DFT results

Compound & Space group & Case & Method & Remark & Result \\
\hline
TaSi2 & P6222 & Si on Ta's site paired with one Ta vacancy & DFT (PBEsol) & the same calculation in r2SCAN missed its lab check on diffusion in compounds & effective formation energy at 300 °C and exact stoichiometry 5.00 eV \\
H-terminated Si(100)-(2×1) (one H per dimer atom) & - & C atom (in C2H6In; bonded to 3 H and In; one of 2 alike) of the adsorbed product of the step Si-H* + InMe3 → Si-InMe2* + CH4, coverage 0.85 per nm² & r2SCAN+rVV10 & the product may have lower forms & bond distance R(C–H) 1.09 angstrom; bond distance R(C–In) 2.16 angstrom; vertical offset Δz from the highest non-H atom of the pre-adsorption surface 3.9 angstrom \\
one Sn atom on a free-standing trigonal-prismatic (1H) MoS2 monolayer lacking one S atom in the upper face and the S atom directly beneath it & - & - & rev-vdW-DF2 on r2SCAN+rVV10 geometries & not checked against measurements; the top is a crossing of two electronic states; assumes that the spin changes freely & ΔE‡ for passage through the sheet, relative to the landing site 3.84 eV \\
polar o-Hf0.5Zr0.5O2 with 18.8% of the cations replaced by La and 4.69% of the O sites left vacant as compensation & - & stress-free, one quasi-random Hf13Zr13La6O61 cell & r2SCAN+rVV10 & the polar phase is strongly distorted & average low-frequency dielectric constant at constant strain 25.7; static relative permittivity εr along the long axis a at constant strain 25.4; εb at fixed strain (static) 24.9; clamped static relative permittivity along the polar axis c 26.8 \\
pristine Co(0001) & - & surface Co atom (bonded to 9 Co, and to 2 C and Co of the adsorbate; 0.3 Å above the adsorbate-free surface's top heavy atom) beside reacted CoCp2 (split into C10H8Co (on Co) and 2 × H (on Co)), coverage 1.19 per nm² & r2SCAN on r2SCAN+rVV10 geometries & other products may be lower & Co Bader charge (ground state) 0.20 e; final-state partial charge on Co from Bader analysis, including the charge of the core hole 0.07 e; on-site spin magnetic moment μs of Co (ground state, no core hole) 1.84 Bohr magnetons; Co atomic spin moment (core-hole state) 0.47 Bohr magnetons \\
reaction Al(CH3)3Cl* + RhCl2* → Al(CH3)2Cl* + Rh(CH3)Cl2* on the Al/Rh-terminated RhAl(110) surface & - & - & harmonic transition-state theory on optB88-vdW//rev-vdW-DF2 & the same calculation in rev-vdW-DF2 missed its lab check on barriers; a pose with a barely broken bond is lower; the saddle is only one stage's, and another may be higher; DFT didn't follow the whole path & log10 of the forward rate coefficient in s⁻¹ per surface site at 200 °C, for unit coverages of the reactants 8.3; log10 of the forward rate coefficient in s⁻¹ per surface site at 300 °C, for unit coverages of the reactants 9.3; log10 of the forward rate coefficient in s⁻¹ per surface site at 400 °C, for unit coverages of the reactants 9.9 \\
hexagonal barium zirconium selenide & P63/mmc & r2SCAN structure & LAK + Boltzmann transport with a constant relaxation time & the same calculation in r2SCAN missed its lab check on Hall coefficients for a constant mean free path; without dispersion, so weakly bound layers or chains may lie too far apart; its Fermi surface is small, so slight doping could change this greatly; it has a gap, or nearly one, in some functional, so may be no metal; the mean Hall coefficient's sign depends on the scattering that is assumed; may not be converged & ordinary Hall effect (OHE) coefficient in a weak a-axis magnetic field at 295 K (negative for electrons) -8390 ×10⁻¹⁰ m³/C; low-field ordinary Hall coefficient RH at 295 K for B ∥ c -9590 ×10⁻¹⁰ m³/C; 295 K ordinary Hall coeff. (low field, avg. over directions, − for electrons, + for holes) -8790 ×10⁻¹⁰ m³/C \\
Si-terminated (112) slab of tetragonal MoSi2 with W substituted at one Si site 4.4 Å below the surface & - & - & rev-vdW-DF2 & - & W height above the topmost atoms of the clean surface -3.76 angstrom; W displacement from the ideal lattice site 0.60 angstrom; r(W–nearest Mo) 2.49 angstrom; r(W–nearest Si) 2.64 angstrom; Bader net atomic charge Q(W) 0.26 e; maximum host-atom displacement 0.48 angstrom \\
an interstitial O2 molecule in amorphous Ga-Zn oxide (Ga:Zn = 2:1) & - & at a site beside a void where it rests at charge 0 as a triplet O2 molecule, with O bonded to Zn at 2.34 Å, Zn at 2.48 Å, and O bonded to Zn at 2.37 Å & DD-PBE0 & a learned potential made the glass; not checked against measurements, and a related check on crystals missed; one site in one model; includes a lasting rearrangement of the glass & E_CBM - E(0/2−) 1.75 eV; E_CBM - E(0/−) 2.20 eV; E_CBM - E(−/2−) 1.30 eV \\
polar orthorhombic (Pca21) Hf0.5Zr0.5O2 with C on 6.25% of the cation sites & - & stress-free, one quasi-random Hf15Zr15C2O64 cell & r2SCAN meta-GGA & not checked against measurements & average ion-clamped dielectric constant ε∞ 4.72 \\
MoCp(NO) adsorbed on Mo(321) & - & - & rev-vdW-DF2 & some starts fell apart, so it may be short-lived & net Bader charge of the adsorbate -2.34 e; adsorption-induced work function shift Δφ for a surface area of 1.11 nm² per adsorbate -0.32 eV; upper end of the adsorbate's harmonic vibrational spectrum 2998 cm⁻¹ \\
aqueous Si(OH)3-OSi(OH)3 + HF2⁻ reaction (Si–O cleavage, SiO2 cluster model) & - & 4 further explicit waters, etchant at 1 mol/L, an alternative to the lowest path found, associative path & r2SCAN-D4/SMD//B3LYP-D4 & this method missed its lab check & Gibbs free energy barrier at 25 °C (largest rise from the reactants or any preceding minimum) 43.9 kJ/mol \\
AlN(0001) with three NH2 and one NH3 per four surface Al atoms & - & bis(ethylbenzene)molybdenum adsorbed, 1.00 nm² cell & transition-state theory on HSE06-D3(BJ)//r2SCAN+rVV10 & not checked against measurements; a structure isn't fully relaxed; the polar slab has an unscreened field & activation energy for molecular desorption from the Arrhenius equation at 250 °C 0.86 eV; base-10 logarithm of the rate constant for desorption of the intact molecule in s⁻¹ at 150 °C 7.6; base-10 logarithm of the rate constant for desorption of the intact molecule in s⁻¹ at 250 °C 9.6; base-10 logarithm of the rate constant for desorption of the intact molecule in s⁻¹ at 350 °C 10.9; base-10 logarithm of the rate constant for desorption of the intact molecule in s⁻¹ at 450 °C 11.8 \\
rhodium & Fm-3m & free-standing 1.1 nm thick (111) film, 5 atomic layers, with 8 H atoms/nm² adsorbed in an ordered layer on the top face, 300 K, current along [1-21] & PBEsol on rescaled r2SCAN geometries & not checked against measurements; functionals differ widely on its moments & ballistic conductance divided by width (Gb/W) 24.1 G₀/nm; ballistic conductance per unit area 1.71 ×10¹⁵ S/m²; ballistic conductance per unit area relative to bulk 0.738; conductivity normalised by its bulk value at the same constant τ 0.571; fraction of the adsorbate-free film's ballistic conductance along the same lattice direction 0.921 \\
W(C6H6)(CO)3(g) dissociating to W(C6H6)(CO)2(g) and CO(g) & - & - & ωB97M-V//ωB97X-D3(BJ) & not checked against measurements & bond dissociation energy at 0 K 2.47 eV \\
free-standing (011) slab of polar orthorhombic (Pca21) HfO2 with 8 cation layers & - & polar axis c, with 4 H2O taken up on each face per 37 Å² cell & one-shot HSE06 on r2SCAN+rVV10 orbitals and geometries & not checked against measurements; some molecules are loosely bound and turn easily; sensitive to the arrangement of H; the k-mesh can miss a band edge & IP of the P+ surface 5.43 eV; ionization energy of the negative polar surface 6.75 eV; EA (positive polar face) 0.95 eV; electron affinity χ of the negatively poled surface 2.27 eV; computed energy gap (counting any surface states) 4.5 eV \\
second transition state in the aqueous cleavage of the Y-O bond of Y(OH)2(H2O)-OY(OH)2(H2O) (a cluster model of Y2O3) by H2O2 (keeping its O-O bond) & - & 3 further explicit waters, etchant at 1 mol/L, a path on which the metal first binds the new group; at this point: 2 H transfers & ωB97M-V/SMD//B3LYP-D4 & - & Wiberg index of the scissile Y–O bond to the leaving group 0.49; IAO partial charge of the central Y 1.42 e; IAO partial charge of the leaving oxygen atom -0.82 e \\
e + GeHI3 → I + GeHI2+ + 2e (dissociative ionization, gas phase) & - & - & PBE0-D3(BJ)//ωB97X-D3(BJ) & not checked against measurements & thermodynamic threshold (T = 0 K) 10.15 eV \\
LaCl3(10-10) & - & reaction La(THF)* + 3 Cl* → La vacancy + LaCl3(THF)(g) at a top La atom (originally bonded to 8 Cl), 1.96 nm² cell & HSE06-D3(BJ)//r2SCAN+rVV10 & not checked against measurements & E_des of the etch product 5.02 eV \\
amorphous In-Ga-Zn-O (In:Ga:Zn = 1:1:2) & - & O atom (neighbours Zn at 1.98 Å (which has 3 O), In at 2.08 Å (6 O), In at 2.16 Å (6 O); 3.37 Å from the defect) at an O vacancy (charge 0; the missing O was bonded to 1 In and 2 Zn; nearest metals In at 1.8 Å, Zn at 1.8 Å, Zn at 2.2 Å, Zn at 2.8 Å and In at 3.4 Å) & r2SCAN meta-GGA & such values missed their lab check; a learned potential made the glass & ¹⁷O C_Q 3.10 MHz; electric field gradient asymmetry parameter 0.79 \\
amorphous In-Ga-Zn-O (In:Ga:Zn = 10:1:1) & - & O atom (bonded to 3 In and 1 Zn; 3.17 Å from the defect) at an O vacancy holding two H (charge +2; as one H on metal and a hydroxyl; the missing O was bonded to 2 In, 1 Ga and 1 Zn; nearest metals In at 2.1 Å, Zn at 2.2 Å, In at 2.2 Å, Ga at 2.4 Å and Ga at 3.7 Å) & LAK on r2SCAN geometries & such values missed their lab check; a learned potential made the glass; the sign means little, as η is near 1 & ¹⁷O C_Q -1.63 MHz \\
a-Ga-Zn-O (cation ratio Ga:Zn = 1:5) & - & O atom (of a hydroxyl; neighbours Zn at 2.00 Å (which has 4 O), Zn at 2.11 Å (4 O), Zn at 2.14 Å (4 O); H at 0.972 Å; 0.97 Å from the defect) at interstitial H (charge +1; as a hydroxyl; nearest metals Zn at 2.4 Å, Zn at 2.5 Å, Zn at 2.5 Å, Zn at 2.6 Å and Zn at 2.6 Å) & LAK on r2SCAN geometries & such values missed their lab check; a learned potential made the glass & ¹⁷O C_Q -6.90 MHz; electric field gradient asymmetry parameter 0.10 \\
PdAl & P213 & Pd interstitial (Pd_i) & RPBE & not checked against measurements & effective formation energy at 300 °C and exact stoichiometry 3.10 eV \\
amorphous Al2O3 bearing 7.2 OH groups per square nanometer & - & surface Al atom (bonded to 5 O, and to N of the adsorbate; 1.8 Å below the adsorbate-free surface's top heavy atom) beside intact adsorbed HNEt2, coverage 0.90 per nm² & PBEsol ΔSCF on r2SCAN+rVV10 geometries & one small patch, and a learned potential made the glass; the surface is metastable, as it has a lower form; its calibration, in a metal, may not carry over & Al 2p3/2 core-level binding energy (CLBE, from the surface's pre-adsorption vacuum level, aligned to one measured peak) 79.49 eV \\
polar orthorhombic Hf0.5Zr0.5O2 containing Si on 3.12% of cation sites and uncompensated V_O on 3.12% of O sites & - & stress-free, one quasi-random Zr16Hf15SiO62 cell & r2SCAN+rVV10 & - & ECN(Si) 2.0; average bond length of Si 1.793 angstrom; ECN(Hf) 6.6; average bond length of Hf 2.129 angstrom; ECN(Zr) 6.6; average bond length of Zr 2.142 angstrom \\
a 2-atom Ni cluster on bare GaN(10-10) & - & lowest form found, unreacted with the surface & rev-vdW-DF2 & the same calculation in r2SCAN+rVV10 missed its lab check & Eb/n relative to isolated adatoms (positive = attractive) 0.47 eV; energy required to detach a single atom from the cluster onto the bare surface as an isolated adatom 0.94 eV; per-atom energy with the bulk metal as zero 1.38 eV \\
bare Ru(0001) & - & reaction Ru(EtCp)2 → C14H17Ru* + H* (by C-H scission; Ru(EtCp)2 = bis(ethylcyclopentadienyl)ruthenium) at a full inhibitor layer of butanoic acid (bound by nPrCOOH → C4H7O2* + ½ H2; 6.3 per nm²), 1.57 nm² cell & optB88-vdW//r2SCAN+rVV10 & not checked against measurements; a structure isn't fully relaxed; from a constrained structure, not a true saddle; the inhibitors move aside, over an unknown barrier & transition-state energy relative to the separated reactants 3.93 eV; ETS − EIS, with the adsorbed state as initial state (IS) 4.67 eV; ΔETS, inhibited minus uninhibited surface, each at its best site 5.60 eV \\
gas-phase reaction SiF3N(CH3)2 → CH3NCH2 + SiHF3 & - & - & rev-vdW-DF2//PBE0-D3(BJ) & not checked against measurements & enthalpy of reaction at 298 K 154.2 kJ/mol \\
vapor-phase ligand metathesis of MoO2I2 with BH3 giving MoH(O)2I and BH2I & - & - & ωB97X-D3(BJ) & - & distance between the Mo and I atoms of the reacting bond in the first reactant 2.57 angstrom; Mayer bond order of the first reactant's reacting molybdenum–iodine bond 1.12; q_Hirshfeld(Mo) in the first reactant 0.75 e; second reactant's reacting B–H bond length 1.20 angstrom; Mayer bond order of the second reactant's reacting boron–hydrogen bond 0.98; Hirshfeld atomic charge q(B) in the second reactant 0.18 e \\
gaseous Ir(EtCp) & - & name: (ethylcyclopentadienyl)iridium & ωB97M-V//ωB97X-D3(BJ) & - & lowest-energy spin multiplicity 3 \\
bare W(110) & - & Sn atom (in C4H12N2Sn; bonded to 2 N, and to 4 W of the surface) of reacted Sn(NMe2)4 (split into C4H12N2Sn (on W) and 2 × C2H6N (on W)), coverage 0.88 per nm² & r2SCAN on r2SCAN+rVV10 geometries & other products may be lower & Sn Bader charge (ground state) 0.80 e; final-state partial charge on Sn from Bader analysis, including the charge of the core hole 0.70 e; ΔN_Bader of the adsorbate (core-hole state minus ground state, overestimates charge transfer) 1.04 \\
InGaZnO4 in the amorphous phase & - & O atom (bonded to 3 In and 1 Zn; 2.86 Å from the defect) at an O vacancy holding one H (charge +1; as H on metal; the missing O was bonded to 1 In, 1 Ga and 2 Zn; nearest metals Ga at 1.9 Å, In at 2.3 Å, Zn at 2.6 Å, Zn at 3.1 Å and In at 3.6 Å) & r2SCAN meta-GGA & such values missed their lab check; a learned potential made the glass; includes a lasting rearrangement of the glass; the sign means little, as η is near 1 & ¹⁷O C_Q 1.55 MHz; electric field gradient asymmetry parameter 0.95 \\